Simulation summary

| Crystal | Space group | Case | Functional | Formation enthalpy [eV/atom] |
|---|---|---|---|---|
| Cs6OSe2 | P-3m1, No. 164 | - | HSE06+D3 | -1.2 |
| HfIrGe | P31m, No. 157 | spin-paired calculation | r²SCAN | -0.9 |
| Cs2AuScI6 | P4/mmm, No. 123 | - | r2SCAN+rVV10 | -1.2 |
| SrZnSnSe4 | Ama2, No. 40 | - | r2SCAN+rVV10 | -1.1 |
| Na11Li(PO4)4 | P-421c, No. 114 | - | r²SCAN | -2.4 |
| 4Hb-tantalum(IV) selenide | - | - | GGA-PBEsol | -0.8 |
| Cs2InBrF4 | P4/mmm | - | r2SCAN+rVV10 | -2.7 |
| Nb5Te4 | I4/m, No. 87 | spin-paired calculation | r²SCAN | -0.5 |